First-principles data

orthorhombic Pt2CuAl in Pmmm, No. 47
functional: mBEEF
volume: 13 Å³ per atom